Simulation summary

GaTeCl (Pnnm, No. 58) / HSE06+D3 / calculated E$_{gap}$: 3.0 eV